| formula | system | functional | remark | result |
|---|---|---|---|---|
| amorphous InGaZnO4 | In atom (bonded to 6 O at 2.15 to 2.28 Å), defect-free, quenched sample 1 | LAK on r2SCAN geometries | such values missed their lab check, which had only other elements; a learned potential made the glass | C_Q (e²qQ/h) of ¹¹⁵In -134 MHz |
| amorphous oxide with a metal composition of In:Ga:Zn = 5:1:3 | In atom (bonded to 5 O; 3.76 Å from the defect) at an O vacancy (charge +2; the missing O was bonded to 3 In and 1 Zn; nearest metals In at 2.3 Å, In at 2.7 Å, Zn at 2.7 Å, In at 2.8 Å and In at 3.4 Å) | r2SCAN | such values missed their lab check, which had only other elements; a learned potential made the glass; includes a lasting rearrangement of the glass | C_Q (e²qQ/h) of ¹¹⁵In -237 MHz; ηQ 0.72 |
| In2O3 with an amorphous structure | In atom (bonded to 6 O at 2.10 to 2.26 Å), defect-free, melt-quenched sample 4 | LAK on r2SCAN geometries | such values missed their lab check, which had only other elements; a learned potential made the glass | C_Q (e²qQ/h) of ¹¹⁵In 148 MHz |
| amorphous oxide with a metal composition of In:Ga:Zn = 4:2:3 | In atom (bonded to 4 O; to 5 O without the defect; 2.03 Å from the defect) at an O vacancy holding one H (charge -1; as H on metal; the missing O was bonded to 1 In, 1 Ga and 2 Zn; nearest metals Zn at 1.6 Å, In at 2.0 Å, In at 2.2 Å, Zn at 2.3 Å and Ga at 3.0 Å) | LAK on r2SCAN geometries | such values missed their lab check, which had only other elements; a learned potential made the glass; it may ionize in a larger cell; metals trap two of the electrons, and in HSE06 such forms are almost never as stable as charge +1 | C_Q (e²qQ/h) of ¹¹⁵In -83 MHz |
| amorphous oxide with a metal composition of In:Ga:Zn = 5:1:6 | In atom (bonded to 6 O; 3.47 Å from the defect) at an O vacancy (charge +2; the missing O was bonded to 2 In and 1 Zn; nearest metals Zn at 2.1 Å, In at 2.4 Å, In at 2.4 Å, Zn at 3.0 Å and In at 3.3 Å) | r2SCAN | such values missed their lab check, which had only other elements; a learned potential made the glass; includes a lasting rearrangement of the glass | C_Q (e²qQ/h) of ¹¹⁵In -299 MHz; ηQ 0.87 |
| In-Zn-O in the amorphous phase (In:Zn at. ratio 1:3) | In atom (bonded to 6 O; to 5 O without the defect; 2.72 Å from the defect) at interstitial H (charge +1; as a hydroxyl; nearest metals Zn at 2.1 Å, Zn at 2.4 Å, In at 2.6 Å, In at 2.7 Å and Zn at 2.7 Å) | LAK on r2SCAN geometries | such values missed their lab check, which had only other elements; a learned potential made the glass; includes a lasting rearrangement of the glass; the sign means little, as η is near 1 | C_Q (e²qQ/h) of ¹¹⁵In -191 MHz |
| amorphous In-Ga oxide (In:Ga = 2:1) | In atom (bonded to 7 O at 2.06 to 2.44 Å), defect-free, quenched sample 2 | HSE06 on r2SCAN geometries | such values missed their lab check, which had only other elements; a learned potential made the glass | C_Q (e²qQ/h) of ¹¹⁵In -290 MHz |
| amorphous oxide with a metal composition of In:Ga:Zn = 3:1:1 | In atom (bonded to 6 O at 2.10 to 2.35 Å), defect-free, melt-quenched sample 2 | LAK on r2SCAN geometries | such values missed their lab check, which had only other elements; a learned potential made the glass | C_Q (e²qQ/h) of ¹¹⁵In -264 MHz |
| In-Ga-O in the amorphous phase (In:Ga at. ratio 3:1) | In atom (bonded to 5 O at 2.02 to 2.25 Å), defect-free, melt-quenched sample 3 | r2SCAN with semicore states | such values missed their lab check, which had only other elements; a learned potential made the glass; the sign means little, as η is near 1 | C_Q (e²qQ/h) of ¹¹⁵In 284 MHz |
| amorphous In-Ga-Zn oxide (In:Ga:Zn = 1:3:2) | In atom (bonded to 5 O at 2.02 to 2.27 Å), defect-free, quenched sample 5 | LAK on r2SCAN geometries | such values missed their lab check, which had only other elements; a learned potential made the glass | C_Q (e²qQ/h) of ¹¹⁵In -322 MHz |
| In-Zn-O in the amorphous phase (In:Zn at. ratio 2:1) | In atom (bonded to 6 O; 3.19 Å from the defect) at interstitial H (charge +1; as a hydroxyl; nearest metals Zn at 2.7 Å, In at 2.7 Å, In at 2.9 Å, Zn at 3.0 Å and In at 3.2 Å) | r2SCAN | such values missed their lab check, which had only other elements; a learned potential made the glass | C_Q (e²qQ/h) of ¹¹⁵In -163 MHz; ηQ 0.77 |
| amorphous In-Ga-Zn oxide (In:Ga:Zn = 2:1:1) | In atom (bonded to 5 O; 3.68 Å from the defect) at interstitial H (charge -1; as a hydroxyl; nearest metals Ga at 2.4 Å, Zn at 2.5 Å, In at 2.6 Å, Zn at 2.7 Å and Ga at 3.1 Å) | r2SCAN | such values missed their lab check, which had only other elements; a learned potential made the glass; metals trap two of the electrons, and in HSE06 such forms are almost never as stable as charge +1; includes a lasting rearrangement of the glass | C_Q (e²qQ/h) of ¹¹⁵In -209 MHz; ηQ 0.45 |
| amorphous oxide with a metal composition of In:Ga:Zn = 4:1:1 | In atom (bonded to 5 O; 2.73 Å from the defect) at interstitial H (charge -1; as a hydroxyl; nearest metals Ga at 2.4 Å, In at 2.6 Å, In at 2.7 Å, In at 2.8 Å and In at 3.2 Å) | r2SCAN | such values missed their lab check, which had only other elements; a learned potential made the glass; metals trap two of the electrons, and in HSE06 such forms are almost never as stable as charge +1; includes a lasting rearrangement of the glass | C_Q (e²qQ/h) of ¹¹⁵In 267 MHz; ηQ 0.68 |
| In-Ga-O in the amorphous phase (In:Ga at. ratio 1:1) | In atom (bonded to 6 O at 2.10 to 2.31 Å), defect-free, melt-quenched sample 2 | LAK on r2SCAN geometries | such values missed their lab check, which had only other elements; a learned potential made the glass | C_Q (e²qQ/h) of ¹¹⁵In 206 MHz |
| In-Zn-O in the amorphous phase (In:Zn at. ratio 5:1) | In atom (bonded to 5 O at 2.07 to 2.23 Å), defect-free, melt-quenched sample 1 | HSE06 on r2SCAN geometries | such values missed their lab check, which had only other elements; a learned potential made the glass | C_Q (e²qQ/h) of ¹¹⁵In 178 MHz |
| amorphous oxide with a metal composition of In:Ga:Zn = 3:1:2 | In atom (bonded to 5 O at 2.04 to 2.35 Å), defect-free, melt-quenched sample 4 | r2SCAN with semicore states | such values missed their lab check, which had only other elements; a learned potential made the glass | C_Q (e²qQ/h) of ¹¹⁵In 448 MHz |
| amorphous oxide with a metal composition of In:Ga:Zn = 10:1:1 | In atom (bonded to 5 O; 2.63 Å from the defect) at interstitial H (charge +1; as a hydroxyl; nearest metals Zn at 2.2 Å, In at 2.5 Å, In at 2.6 Å, In at 2.7 Å and In at 2.9 Å) | r2SCAN | such values missed their lab check, which had only other elements; a learned potential made the glass | C_Q (e²qQ/h) of ¹¹⁵In -243 MHz; ηQ 0.55 |